Calculated properties

compound & symmetry & case & functional & remark & result \\
\hline
HfTiMnRh & P4mm & - & r²SCAN+rVV10 & - & formation energy -0.6 eV per atom \\
W$_2$IrRh & I4/mmm & - & PBEsol & - & lowest optical phonon at the zone centre (negative if imaginary) 131.0 cm⁻¹ \\
YSO & Cmce & - & MACE-MPA-0 (machine-learned potential) & - & volume 17 Å³ per atom \\
Ca$_2$PtP & Amm2 & - & MS-B86bl & doubtful: it includes the strain energy of another functional's geometry & formation energy -0.9 eV per atom \\
NiPtO$_3$(11$\bar{2}$0) surface & R$\bar{3}$ & t$_{film}$ = 5.1 Å & r²SCAN+rVV10 & not the ground state & calculated band gap 0.0 eV \\
Ag$_3$O$_4$ (silver(II,III) oxide) & P2$_1$/c & (010) surface plane, t$_{film}$ = 4.6 Å & PBEsol & - & surface energy 1.0 J/m² \\
Zr$_2$InN(11$\bar{2}$0) surface & R$\bar{3}$m & t$_{film}$ = 8.1 Å & r2SCAN & - & density of states within about 0.2 eV of the Fermi level 0.544 states/eV per atom \\
NbV$_3$Te$_8$ & R$\bar{3}$m & - & LDA & - & density of states within about 0.4 eV of the Fermi level 0.796 states/eV per atom; spin polarisation near the Fermi level 23.69 %; largest spin moment on one atom 0.956 μB \\
HfTi2SiC4 & P3m1 & (11-20) surface, 5.0 Å film & HSE06 & - & ionization energy 4.2 eV \\
In$_2$PbF$_4$ & I4/mmm & two-dimensional crystal, 2 layers thick & LDA & - & electron affinity 3.8 eV \\
Hf2IrSi2 & C2/m & - & SOGGA & - & density of states within about 0.4 eV of the Fermi level 0.359 states/eV per atom \\
ZrTaNb$_4$N$_6$ & P3m1 & neutral Nb vacancy (V$_{\mathrm{Nb}}$) (site 3 of 4), 48-atom cell, μ$_i$ = μ$_i$(pure element) & PET-OMat-S (machine-learned potential) & - & formation energy 1.6 eV \\
BaMgAsF(100) surface & P4/nmm & t$_{film}$ = 13.1 Å & SevenNet-l3i5+D3(BJ) (machine-learned potential) & - & surface energy 0.8 J/m² \\
Ti4Tl3InSn4 & Cm & - & PET-OMat-S (machine-learned potential) & - & bulk modulus 58 GPa \\
Ge$_2$SbTe$_4$ & P$\bar{1}$ & - & PBEsol & - & lattice constant a 4.039 Å; lattice constant b 7.069 Å; lattice constant c 8.256 Å \\
Ti$_3$GaC & Cmcm & - & HSE06 & - & volume 14 Å³ per atom \\
GaBP$_2$ & Pmc2$_1$ & Hg on the Ga site (Hg$_{\mathrm{Ga}}$), 1 out of 8 & SCAN+rVV10 & doubtful: it includes the strain energy of another functional's geometry & substitution energy 1.8 eV \\
Sr$_3$Mg$_3$Ga$_8$ & C2/m & Zn on the Ga site (Zn$_{\mathrm{Ga}}$) (5-fold site), 1 out of 16 & r2SCAN & - & density of states within about 0.4 eV of the Fermi level 0.284 states/eV per atom \\
LaPd$_4$Sn$_2$ & P4$_2$/mnm & - & r2SCAN & - & volume 20 Å³ per atom \\
Pt$_2$SSe$_3$ & Pm & - & HSE06+D3 & - & mean spacing of the layers 5.221 Å \\
VRh & P4/mmm & Ru on the vanadium site (Ru$_{\mathrm{V}}$), 1 out of 16 & r²SCAN+rVV10 & - & spin polarisation near the Fermi level 3.15 %; net spin moment of the cell 1.399 μB; largest spin moment on one atom 0.968 μB \\
Rh$_2$CoAl(110) surface & Fm$\bar{3}$m & t$_{film}$ = 6.3 Å & HSE06 & doubtful: it includes the strain energy of another functional's geometry & surface energy 2.0 J/m² \\
RbAgH$_2$Br$_4$(010) surface & I222 & t$_{film}$ = 8.1 Å & HISS & - & calculated smallest direct gap 5.172 eV \\
Cd$_4$SSe$_3$ & P3m1 & neutral S vacancy (V$_{\mathrm{S}}$) (site 2 of 2), 48-atom simulation cell & r2SCAN & - & calculated widest gap near the Fermi level 1.220 eV; calculated gap between filled and empty levels 1.220 eV \\